{"formula": "gas-phase dissociative electron attachment e⁻ + TeH(SMe) → TeH⁻ + SMe", "xc": "r2SCAN-D4//ωB97X-D3(BJ)", "remark": "not checked against measurements", "Eth (thermochemical, 0 K) [eV]": 0.02}
{"formula": "*MoO₂(C₂H₅)Br → *MoO₂(C₂H₄)Br + *H over Mo(110)", "xc": "harmonic transition-state theory on rev-vdW-DF2", "remark": "this method missed its lab check on barriers", "log10 of the forward rate coefficient in s⁻¹ at 200 °C": 8.0, "log10 of the forward rate coefficient in s⁻¹ at 300 °C": 8.8, "log10 of the forward rate coefficient in s⁻¹ at 400 °C": 9.4, "log10 of the backward rate constant in site⁻¹ s⁻¹ at 300 °C and unit coverages": 2.7}
{"formula": "Al–N(CH₃)₂ bond cleavage in Al(N(CH₃)₂)2Cl* giving Al(N(CH₃)₂)Cl* + N(CH₃)₂* on the Al termination of Al₃Ta(110)", "xc": "optB88-vdW//rev-vdW-DF2", "remark": "this method puts whole depositions too far uphill", "ΔE_rxn (species adsorbed separately) [eV]": 0.43}
{"formula": "Pca2₁ ZrO₂ with 6.25% Sm on cation sites, compensated by vacancies on 1.56% of O sites", "case": "stress-free, one quasi-random Zr30Sm2O63 cell, uniform polarization reversal with the polar and spacer layers swapping roles", "xc": "DFT-r2SCAN", "remark": "not checked against measurements", "switching barrier Eb [meV per formula unit]": 32.6, "reaction energy of polarization switching, E_final − E_initial, without dopant rearrangement [meV per formula unit]": 18.7, "c-axis spontaneous polarization, half the polarization change on switching [μC/cm²]": 44.5}
{"formula": "hexagonal niobium disilicide (101̄1) surface", "sg": "#181", "case": "outer planes as cut: NbSi/Nb/NbSi/Si at depths of 0.0/0.6/1.2/1.7 Å", "xc": "r2SCAN+rVV10//rev-vdW-DF2", "remark": "not checked against measurements", "E_vac − EF [eV]": 4.0, "experimental value": "NbSi2 (P6222): work function = 4.2 eV"}
{"formula": "Al(CH₃)ClI adspecies on the Al termination of Al₃Ti(110)", "xc": "rev-vdW-DF2", "remark": "some starts fell apart, so it may be short-lived", "length of the Al–Cl bond in the adsorbed state [Å]": 2.43, "length of the Al–I bond in the adsorbed state [Å]": 2.92}
{"formula": "gaseous WF6(SMe2)", "case": "name: (dimethyl sulfide)hexafluorotungsten", "xc": "binary-encounter-Bethe (BEB) theory on Hartree-Fock orbitals with an ωB97M-V threshold", "remark": "not checked against measurements; Hartree-Fock's electronic state may differ from DFT's", "total EI cross section (12 eV) [Å²]": 0.190, "total EI cross section (15 eV) [Å²]": 0.644, "total EI cross section (20 eV) [Å²]": 2.56, "total EI cross section (30 eV) [Å²]": 7.87, "total EI cross section (50 eV) [Å²]": 13.6, "total EI cross section (70 eV) [Å²]": 15.8}
{"formula": "hexagonal ruthenium metal (404̄1) surface", "sg": "#194", "case": "unreconstructed, terrace ending in a close pair of planes, vicinal to (10-10), lowest-energy edge termination in PBEsol, whose least coordinated atom is Ru with 8 neighbours", "xc": "DFT-PBEsol", "remark": "not checked against measurements", "E_vac − EF [eV]": 4.9, "experimental value": "Ru (hcp, P63/mmc): work function = 4.52 eV (photoelectric)"}